DFT results

Calculations on a •N≡Ga3 dangling bond with an added F, near the interface of Si3N4 on polar-face GaN (Si3N4/GaN interface 2, nitrogen-polar (000-1) orientation of the GaN, 1.0 Å into the GaN) with DFT-r2SCAN (remark: one site in one model; the site was built around H, so may be tight; a lower structure may be missing; the passivant doesn't stay bonded at the defect; the defect moves or rebonds away from this site; its depth differs with its charge; not checked against measurements) yield an energy gained by moving F from an interstitial site 4.9 Å into GaN to the bound site, EF at the gap centre of GaN of 2.62 eV and a F trapping energy relative to the F interstitial 4.9 Å into GaN (positive = bound), EF = EC of GaN of 2.62 eV.